1. diamond-cubic germanium, Sb–S complex (Sb<sub>Ge</sub>–S<sub>Ge</sub>), exp. lattice, q = +1, C3v: HSE06 average distance between the defect S and its 3 neighbouring Ge atoms in a supercell of 64 lattice sites sampled at a single k-point 2.387 Å